crystal	system	method	remark	result
H-terminated Si(110) (one H per surface Si atom)	etch step (*Si)(*SiH)2SiF + HF(g) + HF(g) → (*SiH)2SiF2 + *SiH + HF(g) (HF breaking the Si-Si back bond, with a second HF as the proton's relay), 1.25 nm² cell	r²SCAN+rVV10	this method missed its lab check on barriers	barrier height ΔE‡ above the adsorbed pre-reaction complex 1.85 eV; transition-state energy minus the sum of the isolated reactant energies 1.12 eV; reverse activation energy from an intermediate 2.41 eV
pristine Cu(111)	reaction EtSH → SH* + C2H5* (EtSH = ethanethiol), 0.88 nm² cell	rev-vdW-DF2//r²SCAN+rVV10	r2SCAN+rVV10 missed its lab check on barriers	barrier height measured from the adsorbed state 1.10 eV; transition-state level, with the zero of energy at the separated reactants 0.36 eV
OH/4H-SiC(0001) (one OH on every first-layer Si)	reaction OH* + BuSH → SBu* + H2O (BuSH = butanethiol), 0.98 nm² cell	rev-vdW-DF2//r²SCAN+rVV10	r2SCAN+rVV10 missed its lab check on barriers; a higher saddle may lie on the way; on the hexagonally stacked one of this polytype's two terraces	barrier height measured from the adsorbed state 3.06 eV; transition-state level, with the zero of energy at the separated reactants 2.61 eV
hydroxylated α-Al2O3(0001), with 15.3 bridging OH per nm²	reaction O-H* + Si2H6 → O-SiH3* + SiH4 (first ligand exchange), 1.37 nm² cell	rev-vdW-DF2//r²SCAN+rVV10	r2SCAN+rVV10 missed its lab check on barriers; a lower path may exist	ΔE‡ (from the adsorbed state) 1.49 eV; ΔE‡ measured from the infinitely separated reactants 1.13 eV; barrier for the back reaction of the adsorbed products 0.88 eV; max(E_j − E_i) over all states i and later states j of the reaction path, including the desorbed state 1.49 eV
bare TiN(100)	reaction Ru(tmm)(CO)3 → Ru(tmm)(CO)2* + CO* (Ru(tmm)(CO)3 = tricarbonyl(trimethylenemethane)ruthenium) at a full inhibitor layer of benzenethiol (bound by PhSH → C6H5S* + ½ H2; 2.8 per nm²), less one molecule per cell,, 1.78 nm² cell	rev-vdW-DF2//r²SCAN+rVV10	not checked against measurements; a spectator ligand has slipped on or left its metal; an unconfirmed saddle; its electronic state is in doubt	barrier height measured from the adsorbed state 1.45 eV
amorphous WO3 slab with a surface OH density of 4.1 per nm², modeling the native oxide on tungsten	reaction Mo(CO)6 → Mo(CO)5* + CO, 1.46 nm² cell	optB88-vdW//r²SCAN+rVV10	r2SCAN+rVV10 missed its lab check on barriers; an approximate top, which may be no true saddle; one patch of a glass that a learned potential made	barrier height measured from the adsorbed state 1.18 eV; transition-state level, with the zero of energy at the separated reactants 0.46 eV
H-terminated Si(001)-(2×1) except at the reaction site	reaction CH3* + H* → CH4(g) (recombinative desorption) at neighbouring atoms of two dimers in one row (Ge-CH3 and Ge-H), 2.36 nm² cell	HSE06-D3(BJ)//r²SCAN+rVV10 with a ωB97M-V cluster correction	r2SCAN+rVV10 missed its lab check on barriers; a state with two lone dangling bonds may have a lower, spin-polarized form	reaction barrier referenced to the starting point of the path 2.89 eV
low-cristobalite SiO2(101) with 4.9 single silanol groups per square nanometre	reaction B-O-H* + Hf(NMe2)4 → B-O-Hf(NMe2)3* + HNMe2 (next cycle's ligand exchange; following O-H* + BCl3 → O-BCl2* + HCl and then O-BCl2* + H2O → O-BCl(OH)* + HCl and then O-BCl(OH)* + H2O → O-B(OH)2* + HCl; the grafted B is bonded to one O of the surface), 1.63 nm² cell	ωB97M-V//r²SCAN+rVV10	r2SCAN+rVV10 missed its lab check on barriers; a lower path may exist	ΔE‡ (from the adsorbed state) 0.66 eV; ΔE‡ measured from the infinitely separated reactants -1.39 eV; barrier for the back reaction of the adsorbed products 1.42 eV; max(E_j − E_i) over all states i and later states j of the reaction path, including the desorbed state 1.61 eV
hydroxylated m-HfO2(-111), OH_t = 2.3 nm⁻² and OH_br = 2.3 nm⁻² (t = terminal, br = bridging)	reaction O-H* + HfBr4 → O-HfBr3* + HBr (first ligand exchange), 1.31 nm² cell	rev-vdW-DF2//r²SCAN+rVV10	r2SCAN+rVV10 missed its lab check on barriers; a lower path may exist; other bonds change too	ΔE‡ (from the adsorbed state) 0.71 eV; ΔE‡ measured from the infinitely separated reactants -1.51 eV; reverse activation energy from an intermediate 1.04 eV; max(E_j − E_i) over all states i and later states j of the reaction path, including the desorbed state 1.07 eV
NH2/NH-terminated β-Si3N4(0001) (6.0 and 6.0 nm⁻², respectively)	etch step (*N)2(*NH)SiF + H2O(g) → (*N)(*NH)SiF(OH) + *NH (H2O breaking the Si-N back bond (to *N)), 1.50 nm² cell	ωB97M-V//r²SCAN+rVV10	r2SCAN+rVV10 missed its lab check on barriers; a lower path may exist	barrier height measured from the adsorbed state 2.69 eV; relative energy of the transition state, with the separated reactants as zero 2.27 eV; reverse reaction barrier 1.90 eV
amorphous Si:H at 10 at.% H concentration (cell composition H12Si108)	reaction Si-H + H2 → Si-H + H2 of one molecule with one Si-H bond, mean over 3 typical bonds	PBE0-D3(BJ) on r²SCAN+rVV10 geometries	barely checked against measurements; a learned potential made the glass; probably about 0.2 eV too low, to judge by coupled cluster on molecules	energy barrier relative to the most stable pre-reaction complex at the bond 2.36 eV
clean Ge(001)-2×1 at an in-plane strain of −1.5%	reaction SiH4(g) → SiH3* + H* (dissociative adsorption) at the two atoms of one dimer (bare Ge and bare Ge), 2.48 nm² cell	HSE06-D3(BJ)//r²SCAN+rVV10	r2SCAN+rVV10 missed its lab check on barriers	ΔE‡ (from the adsorbed state) 0.71 eV; ΔE‡ measured from the infinitely separated reactants 0.24 eV; E_a,rev 1.78 eV; E_a,overall (largest energy increase from any state to a later one) 0.71 eV
hydroxylated MgO(111) with 13.1 bridging OH per nm²	reaction O-H* + SiMe3(NMe2) → O-SiMe3* + HNMe2 (first ligand exchange), 0.91 nm² cell	HSE06-D3(BJ)//r²SCAN+rVV10	r2SCAN+rVV10 missed its lab check on barriers; a lower path may exist; other bonds change too; the saddle covers only part of the step	ΔE‡ (from the adsorbed state) 1.92 eV; ΔE‡ measured from the infinitely separated reactants 1.16 eV; barrier for the back reaction of the adsorbed products 2.76 eV; max(E_j − E_i) over all states i and later states j of the reaction path, including the desorbed state 1.92 eV
bare Ru(0001)	reaction C4H7O* + H2O → butanal + OH* at a full inhibitor layer of butanal (bound by butanal → C4H7O* + ½ H2; 3.8 per nm²), 1.57 nm² cell	RPBE//r²SCAN+rVV10	r2SCAN+rVV10 missed its lab check on layers' densities and losses; includes a rearrangement of the surface	barrier height measured from the adsorbed state 0.61 eV
H-covered Si(001)-2×1	reaction H* + H* → H2(g) (recombinative desorption) at the two atoms of one dimer (Si-H and Sn-H), 2.36 nm² cell	r²SCAN+rVV10	this method missed its lab check on barriers; a higher saddle may lie on the way; the surface rearranged as it relaxed	activation energy E_a 1.86 eV; barrier for the back reaction of the adsorbed products 0.43 eV
amorphous phase of Hf2Si2O5N2	reaction Hf-N + NH3 → Hf-NH2 + H-N of one molecule with one Hf-N bond, at the bond with the lowest transition state found	r²SCAN+rVV10	barely checked against measurements; a learned potential made the glass; probably about 0.2 eV too low, to judge by coupled cluster on molecules; the search is unsure in glasses with a metal; the attacked bond doesn't fully break; a higher saddle may lie on the way; includes the molecule's move from another atom, where it may react more easily	energy barrier relative to the most stable pre-reaction complex at the bond 1.17 eV